When CdCoO3 in P4/mmm (at 6 GPa) is calculated with DFT-PBEsol, the atomic volume is 9.9 Å3/atom.